First-principles data

## SrPd₂Cd₂ (I4/mmm)
r2SCAN, for the best-conducting or the mean polarisation results
energy ħω_pl of the lowest plasma resonance (highest-conductivity or mean polarisation): 6.33 eV

## Ca₄Pt₃ (P4/mmm)
r2SCAN, for the best-conducting or the mean polarisation results
energy ħω_pl of the lowest plasma resonance (highest-conductivity or mean polarisation): 10.31 eV